Calculated properties

## monoclinic silver niobium oxide (AgNb3O8) [C2/c]
PBEsol results
formation energy per atom: -2.4 eV/atom